Computed values

rVV10 gives TiSnPtSe6 (#8) a lowest zone-center optical phonon frequency (negative if imaginary) of 33.05 cm⁻¹.
HISS predicts that GeO2 (#33) has a lowest zone-center optical phonon frequency (negative if imaginary) of 89.02 cm⁻¹.
CHGNet 0.3.0 (machine-learned potential) gives L21 MnCo2Al (+2.4% biaxial strain in the (111) plane, other dimensions held) a lowest zone-center optical phonon frequency (negative if imaginary) of 125.8 cm⁻¹.
PET-OMat-S (machine-learned potential) predicts that Ba2La2InGa3Al4 (#107) (on the lattice of Ba2Sr2InGa3Al4) has a lowest zone-center optical phonon frequency (negative if imaginary) of 48.56 cm⁻¹.
r²SCAN predicts that Cs3PS3 (#160) (+0.75% uniaxial strain along [1-100]) has a lowest zone-center optical phonon frequency (negative if imaginary) of 39.69 cm⁻¹, a direction-averaged optical dielectric constant of 3.672 and a mean long-wavelength refractive index of 1.916.
SevenNet-0 (machine-learned potential) gives RuRh2Pt (#119) a lowest zone-center optical phonon frequency (negative if imaginary) of -108.6 cm⁻¹.
GGA-PBEsol predicts that AuNCO (#63) has a lowest zone-center optical phonon frequency (negative if imaginary) of 21.10 cm⁻¹, a direction-averaged optical dielectric constant of 5.454 and a mean long-wavelength refractive index of 2.335.
r²SCAN gives TiCuB (#63) (-0.75% biaxial strain in the (001) plane) a lowest zone-center optical phonon frequency (negative if imaginary) of 187.3 cm⁻¹.